First-principles data

[HSE06+D3] C4H5ClN2O4 (P21/c, no. 14), at 4.5 GPa: calculated minimum vertical band gap = 4.859 eV